First-principles data

| compound | space group | method | result |
|---|---|---|---|
| KTl2TaSe4 | I-42m | r2SCAN+rVV10 | Se 4p orbital occupancy per atom 4.6; band center ε_4p − E_VBM of occupied Se states -1.64 eV |
| CeNiSnH | Pnma | r²SCAN | Sn 5s orbital occupancy per atom 1.4; tin 5s band centre (filled states only, Fermi level at zero) -7.65 eV; Sn 5p orbital occupancy per atom 2.8; tin 5p band centre (filled states only, Fermi level at zero) -2.58 eV; H 1s orbital occupancy per atom 1.1; hydrogen 1s band centre (filled states only, Fermi level at zero) -5.58 eV |
| Fr2NaAlH6 | Fm-3m | r²SCAN | Al 3p orbital occupancy per atom 2.1; band center ε_3p − E_VBM of occupied Al states -2.14 eV; H 1s orbital occupancy per atom 1.4; band center ε_1s − E_VBM of occupied H states -1.45 eV |
| (C6H8N2)(C6I2F4) | P-1 | r2SCAN+rVV10 | C 2p orbital occupancy per atom 2.6; band center ε_2p − E_VBM of occupied C states -5.28 eV; H 1s orbital occupancy per atom 0.7; band center ε_1s − E_VBM of occupied H states -5.40 eV; N 2p orbital occupancy per atom 3.6; band center ε_2p − E_VBM of occupied N states -4.11 eV |
| IrPt2 | P-3m1 | r²SCAN | Ir 5d orbital occupancy per atom 7.8; iridium 5d band centre (filled states only, Fermi level at zero) -3.56 eV; Pt 5d orbital occupancy per atom 8.9; platinum 5d band centre (filled states only, Fermi level at zero) -3.77 eV |
| Ca11AlAs9 | Iba2 | r²SCAN | Al 3p orbital occupancy per atom 2.0; As 4s orbital occupancy per atom 1.7; band center ε_4s − E_VBM of occupied As states -9.82 eV; As 4p orbital occupancy per atom 4.7; band center ε_4p − E_VBM of occupied As states -1.71 eV |
| BaSrMgTe3 | Pnma | r2SCAN+rVV10 | Ba 5p orbital occupancy per atom 6.0; band center ε_5p − E_VBM of occupied Ba states -12.83 eV; Te 5s orbital occupancy per atom 1.9; band center ε_5s − E_VBM of occupied Te states -9.94 eV; Te 5p orbital occupancy per atom 5.4; band center ε_5p − E_VBM of occupied Te states -1.50 eV |
| AgSnNb2S4 | P-3m1 | r²SCAN | Nb 4d orbital occupancy per atom 4.2; niobium 4d band centre (filled states only, Fermi level at zero) -3.13 eV; S 3p orbital occupancy per atom 4.5; sulfur 3p band centre (filled states only, Fermi level at zero) -4.07 eV |
| La6CoIrAu2 | P2_1/c | r²SCAN | La 5d orbital occupancy per atom 2.1; lanthanum 5d band centre (filled states only, Fermi level at zero) -1.93 eV; La 4f orbital occupancy per atom 0.2; lanthanum 4f band centre (filled states only, Fermi level at zero) -1.81 eV; Co 3d orbital occupancy per atom 8.0; cobalt 3d band centre (filled states only, Fermi level at zero) -1.72 eV |
| ordered BaGe0.5Si0.5 | P2_1/m | r²SCAN | Si 3p orbital occupancy per atom 3.5; silicon 3p band centre (filled states only, Fermi level at zero) -2.21 eV |
| YBi3Ru4O14 | R-3m | r²SCAN | Ru 4d orbital occupancy per atom 5.9; ruthenium 4d band centre (filled states only, Fermi level at zero) -3.54 eV; O 2p orbital occupancy per atom 4.9; oxygen 2p band centre (filled states only, Fermi level at zero) -4.63 eV |
| La2Au2Zn | C2/m | r²SCAN | Zn 3d orbital occupancy per atom 9.9; zinc 3d band centre (filled states only, Fermi level at zero) -7.52 eV |
| Eu3WO6Cl3 | P6_3/m | r²SCAN | Eu 5d orbital occupancy per atom 1.1; band center ε_5d − E_VBM of occupied Eu states -2.73 eV; Eu 4f orbital occupancy per atom 6.2; band center ε_4f − E_VBM of occupied Eu states -0.93 eV; W 5d orbital occupancy per atom 3.0; band center ε_5d − E_VBM of occupied W states -4.52 eV |
| YZr5O12 | P1 | r²SCAN | Y 4d orbital occupancy per atom 1.1; band center ε_4d − E_VBM of occupied Y states -2.71 eV; Zr 4d orbital occupancy per atom 1.7; band center ε_4d − E_VBM of occupied Zr states -3.28 eV; O 2p orbital occupancy per atom 4.9; band center ε_2p − E_VBM of occupied O states -2.25 eV |
| FeRh3Ir | P2_1/m | r²SCAN | Fe 3d orbital occupancy per atom 6.4; iron 3d band centre (filled states only, Fermi level at zero) -3.61 eV; Rh 4d orbital occupancy per atom 8.2; rhodium 4d band centre (filled states only, Fermi level at zero) -3.04 eV; Ir 5d orbital occupancy per atom 7.9; iridium 5d band centre (filled states only, Fermi level at zero) -3.61 eV |
| C22H34Cu2I2O4S4 | C2/m | r2SCAN+rVV10 | O 2p orbital occupancy per atom 4.4; band center ε_2p − E_VBM of occupied O states -4.97 eV; S 3p orbital occupancy per atom 3.9; band center ε_3p − E_VBM of occupied S states -4.08 eV; I 5p orbital occupancy per atom 5.6; band center ε_5p − E_VBM of occupied I states -1.92 eV |